Computed values

With PBE+D3(BJ), we obtain for trigonal ordered GaTe0.75Se0.25 in P3m1 ((0001) plane strained biaxially by +2.25%, remaining dimensions unchanged) a mean distance to the nearest neighbour of 2.560 Å, a shortest distance from Te to its first shell of neighbours of 2.685 Å and a longest distance from Te to its first shell of neighbours of 2.689 Å.
Calculations on alpha-tungsten(VI) oxide in P4/nmm with LDA (remark: doubtful: it includes the strain energy of another functional's geometry) yield an energy relative to the P6/mmm structure of -19.92 meV/atom.